DFT results

GGA-PBEsol predicts that InMn4NiSe8 (space group F-43m) has a bulk modulus B of 51 GPa.